Simulation summary

Formula & Case & Theory & Bond length from Si to the ligand's carboxyl O [Å] & Bond length from Si to the ligand's ring N [Å] & Shortest bond length from Si to hydroxide [Å] & Longest bond length from Si to hydroxide [Å] \\
\hline
Si(C$_{6}$H$_{4}$NO$_{2}$)(OH)$_{4}$⁻ (aq) & octahedral, singlet, ligand bound by 1 carboxyl O and 1 ring N; ligand, in any protonation state: picolinate & B3LYP-D4/C-PCM with no outer waters & 1.913 & 2.083 & 1.730 & 1.751 \\